Calculated properties

Rb2KF3 in C2/c, no. 15 | LDA (remark: doubtful) | directionally averaged hole effective mass (harmonic mean): 5.474 m_0